Relaxed structures from a DFT study of the step O-H* + SiMe3(NMe2) → O-SiMe3* + HNMe2 on GaAs(110), with one OH on each top Ga and one H on each top As

They can include metastable forms, forms that only their symmetry keeps from distorting, and reference structures, such as a clean host or a free molecule. Many lattices were held, and may come from another functional. Learned potentials proposed many of the starting structures, and made any amorphous part.

A slab (30 As, 3 C, 30 Ga, 32 H, 12 O and 1 Si atoms), relaxed in r2SCAN+rVV10 with the first 42 atoms held:
108
Lattice="11.9803 0 0 0 11.2952 0 0 0 25" pbc="T T F"
H 0.693 4.458 4.755
H 4.683 4.457 4.753
H 8.671 4.458 4.75
H 0.688 10.106 4.752
H 4.677 10.106 4.75
H 8.676 10.107 4.751
O 3.862 4.509 5.254
O 7.853 4.507 5.255
O 11.853 4.505 5.257
O 3.858 10.156 5.255
O 7.857 10.155 5.255
O 11.848 10.156 5.254
H 2.028 2.266 5.614
H 6.022 2.264 5.613
H 10.014 2.266 5.614
H 2.027 7.912 5.613
H 6.022 7.912 5.613
H 10.016 7.911 5.613
Ga 0.007 5.607 6.692
Ga 4 5.609 6.69
Ga 7.993 5.608 6.691
Ga 0.006 11.257 6.69
Ga 3.999 11.257 6.69
Ga 7.994 11.256 6.69
As 2.003 1.36 6.815
As 5.997 1.359 6.814
As 9.991 1.36 6.816
As 2.004 7.007 6.815
As 5.997 7.007 6.815
As 9.991 7.006 6.815
As 0 4.254 8.742
As 3.993 4.253 8.738
As 7.986 4.253 8.738
As -0.001 9.901 8.738
As 3.993 9.901 8.738
As 7.987 9.9 8.738
Ga 1.995 2.848 8.765
Ga 5.989 2.847 8.764
Ga 9.982 2.848 8.765
Ga 1.995 8.495 8.765
Ga 5.989 8.495 8.764
Ga 9.983 8.493 8.764
Ga 3.984 0.009 10.734
Ga 7.992 0.005 10.743
Ga 11.977 0.002 10.749
As 5.989 1.416 10.743
As 9.983 1.424 10.744
Ga 0.001 5.655 10.744
Ga 7.979 5.657 10.737
As 1.995 7.067 10.747
As 5.983 7.068 10.741
As 9.98 7.066 10.749
As 1.992 1.422 10.752
Ga 3.986 5.644 10.753
Ga 5.993 2.839 12.729
Ga 9.972 2.89 12.697
As 0.009 4.256 12.745
As 7.97 4.276 12.748
Ga 1.984 8.485 12.736
Ga 5.991 8.523 12.702
Ga 9.967 8.484 12.741
As 3.979 9.898 12.726
Ga 1.998 2.832 12.751
As 3.993 4.249 12.77
As 7.991 9.92 12.759
As 11.967 9.895 12.759
As 9.983 1.426 14.64
As 1.996 1.328 14.71
As 6 1.354 14.68
As 1.999 6.999 14.692
As 9.981 6.988 14.693
As 5.99 7.067 14.655
Ga 0.003 5.592 14.799
Ga 4.024 5.634 14.81
Ga 7.951 5.636 14.799
Ga 4.013 11.228 14.767
Ga 8.019 11.283 14.815
Ga 11.934 11.268 14.791
H 10.027 2.325 15.85
H 6.002 7.985 15.848
H 2.024 2.253 15.902
H 6.001 2.282 15.866
H 1.996 7.924 15.882
H 10.013 7.902 15.891
O 4.023 10.024 16.118
O 7.689 4.535 16.231
O 11.877 4.463 16.228
O 11.624 10.119 16.18
O 3.985 4.558 16.28
O 8.084 10.213 16.285
H 9.001 10.126 16.577
H 4.861 4.499 16.683
H 8.483 4.419 16.764
H 0.687 4.502 16.777
H 0.225 10.264 16.934
Si 4.093 10.186 17.749
H 4.61 1.33 17.841
H 6.09 0.346 17.857
H 1.855 11.229 17.989
H 4.417 7.747 18.086
C 5.064 0.411 18.232
H 5.958 8.623 18.152
H 1.753 9.456 18.155
C 4.904 8.66 18.445
C 2.345 10.342 18.41
H 5.114 0.514 19.321
H 4.864 8.65 19.539
H 2.322 10.448 19.499

A slab (30 As, 3 C, 30 Ga, 32 H, 12 O and 1 Si atoms), relaxed in rev-vdW-DF2 with the first 42 atoms held:
108
Lattice="11.9803 0 0 0 11.2952 0 0 0 25" pbc="T T F"
H 0.693 4.458 4.755
H 4.683 4.457 4.753
H 8.671 4.458 4.75
H 0.688 10.106 4.752
H 4.677 10.106 4.75
H 8.676 10.107 4.751
O 3.862 4.509 5.254
O 7.853 4.507 5.255
O 11.853 4.505 5.257
O 3.858 10.156 5.255
O 7.857 10.155 5.255
O 11.848 10.156 5.254
H 2.028 2.266 5.614
H 6.022 2.264 5.613
H 10.014 2.266 5.614
H 2.027 7.912 5.613
H 6.022 7.912 5.613
H 10.016 7.911 5.613
Ga 0.007 5.607 6.692
Ga 4 5.609 6.69
Ga 7.993 5.608 6.691
Ga 0.006 11.257 6.69
Ga 3.999 11.257 6.69
Ga 7.994 11.256 6.69
As 2.003 1.36 6.815
As 5.997 1.359 6.814
As 9.991 1.36 6.816
As 2.004 7.007 6.815
As 5.997 7.007 6.815
As 9.991 7.006 6.815
As 0 4.254 8.742
As 3.993 4.253 8.738
As 7.986 4.253 8.738
As -0.001 9.901 8.738
As 3.993 9.901 8.738
As 7.987 9.9 8.738
Ga 1.995 2.848 8.765
Ga 5.989 2.847 8.764
Ga 9.982 2.848 8.765
Ga 1.995 8.495 8.765
Ga 5.989 8.495 8.764
Ga 9.983 8.493 8.764
Ga 3.987 0 10.772
As 1.991 1.43 10.787
As 5.989 1.426 10.776
As 9.982 1.428 10.773
Ga 0.002 5.643 10.78
Ga 3.988 5.625 10.795
Ga 7.979 5.645 10.774
As 1.998 7.071 10.777
As 5.983 7.07 10.769
As 9.98 7.071 10.779
Ga 7.987 11.287 10.782
Ga 11.978 11.285 10.785
Ga 1.993 2.821 12.824
Ga 5.993 2.827 12.8
Ga 9.976 2.874 12.763
As 0.01 4.267 12.823
As 7.973 4.279 12.821
Ga 1.989 8.474 12.798
Ga 5.998 8.498 12.768
Ga 9.968 8.474 12.802
As 3.987 9.897 12.797
As 7.99 9.926 12.839
As 11.969 9.899 12.831
As 3.993 4.255 12.856
As 9.983 1.419 14.741
As 1.994 1.315 14.815
As 5.996 1.341 14.782
As 2.007 7 14.793
As 9.987 6.986 14.789
As 6 7.052 14.757
Ga 0.011 5.58 14.925
Ga 4.027 5.614 14.947
Ga 7.963 5.607 14.922
Ga 4.009 11.196 14.889
Ga 11.928 11.24 14.912
Ga 8.019 11.261 14.949
H 6.025 8.014 15.94
H 2.028 2.264 16.016
H 5.995 2.299 15.972
H 10.04 2.352 15.951
H 10.016 7.931 15.988
H 2.002 7.962 15.982
O 4.027 9.962 16.232
O 11.877 4.412 16.34
O 7.704 4.472 16.346
O 11.583 10.073 16.299
O 3.957 4.507 16.41
O 8.08 10.16 16.412
H 9.009 10.074 16.705
H 4.836 4.442 16.83
H 8.509 4.363 16.883
H 0.692 4.45 16.901
H 0.218 10.178 17.046
Si 4.108 10.109 17.882
H 6.104 0.295 18.015
H 4.603 1.274 18.008
H 4.448 7.653 18.207
H 6.001 8.541 18.234
H 1.843 11.129 18.166
H 1.764 9.335 18.277
C 5.067 0.347 18.388
C 4.946 8.574 18.556
C 2.35 10.229 18.558
H 5.112 0.431 19.488
H 4.931 8.567 19.659
H 2.337 10.299 19.658

A slab (30 As, 3 C, 30 Ga, 32 H, 12 O and 1 Si atoms), relaxed in PBEsol with the first 42 atoms held:
108
Lattice="11.9803 0 0 0 11.2952 0 0 0 25" pbc="T T F"
H 0.693 4.458 4.755
H 4.683 4.457 4.753
H 8.671 4.458 4.75
H 0.688 10.106 4.752
H 4.677 10.106 4.75
H 8.676 10.107 4.751
O 3.862 4.509 5.254
O 7.853 4.507 5.255
O 11.853 4.505 5.257
O 3.858 10.156 5.255
O 7.857 10.155 5.255
O 11.848 10.156 5.254
H 2.028 2.266 5.614
H 6.022 2.264 5.613
H 10.014 2.266 5.614
H 2.027 7.912 5.613
H 6.022 7.912 5.613
H 10.016 7.911 5.613
Ga 0.007 5.607 6.692
Ga 4 5.609 6.69
Ga 7.993 5.608 6.691
Ga 0.006 11.257 6.69
Ga 3.999 11.257 6.69
Ga 7.994 11.256 6.69
As 2.003 1.36 6.815
As 5.997 1.359 6.814
As 9.991 1.36 6.816
As 2.004 7.007 6.815
As 5.997 7.007 6.815
As 9.991 7.006 6.815
As 0 4.254 8.742
As 3.993 4.253 8.738
As 7.986 4.253 8.738
As -0.001 9.901 8.738
As 3.993 9.901 8.738
As 7.987 9.9 8.738
Ga 1.995 2.848 8.765
Ga 5.989 2.847 8.764
Ga 9.982 2.848 8.765
Ga 1.995 8.495 8.765
Ga 5.989 8.495 8.764
Ga 9.983 8.493 8.764
Ga 3.987 0.004 10.747
As 5.988 1.415 10.748
As 9.982 1.421 10.74
Ga 0.007 5.658 10.745
Ga 7.973 5.658 10.742
As 2.004 7.065 10.747
As 5.979 7.068 10.744
As 9.98 7.062 10.746
Ga 7.986 0.001 10.75
As 1.99 1.417 10.752
Ga 3.992 5.628 10.768
Ga 11.976 11.29 10.758
Ga 9.976 2.915 12.67
Ga 1.991 8.481 12.737
Ga 5.994 8.516 12.711
Ga 9.963 8.478 12.736
Ga 1.985 2.823 12.755
Ga 6.002 2.815 12.751
As 3.995 4.226 12.788
As 0.013 4.274 12.756
As 7.961 4.282 12.758
As 3.983 9.898 12.752
As 7.992 9.921 12.773
As 11.968 9.885 12.771
As 9.986 1.46 14.601
As 1.983 1.307 14.711
As 6.019 1.315 14.707
As 1.999 6.981 14.685
As 5.977 7.05 14.66
As 9.967 6.993 14.695
Ga 4.016 5.61 14.829
Ga 7.945 5.629 14.826
Ga 11.967 5.602 14.826
Ga 4.008 11.217 14.814
Ga 8.068 11.271 14.849
Ga 11.899 11.273 14.798
H 10.059 2.361 15.827
H 2 2.25 15.91
H 6.02 2.268 15.897
H 2.027 7.922 15.885
H 9.987 7.94 15.888
H 5.963 7.974 15.87
O 4.006 10.036 16.184
O 11.447 10.21 16.223
O 7.677 4.549 16.268
O 11.856 4.495 16.268
O 3.976 4.568 16.32
O 8.332 10.223 16.302
H 9.299 10.214 16.486
H 4.87 4.507 16.706
H 8.494 4.411 16.78
H 0.703 4.501 16.781
H 0.097 10.271 16.965
Si 3.981 10.231 17.826
H 4.477 1.391 17.9
H 1.712 11.258 17.924
H 5.97 0.41 18.032
H 1.628 9.463 18.089
H 4.274 7.791 18.246
C 4.912 0.476 18.342
H 5.835 8.66 18.305
C 2.188 10.37 18.382
C 4.769 8.717 18.584
H 4.892 0.6 19.439
H 2.097 10.477 19.476
H 4.712 8.747 19.687
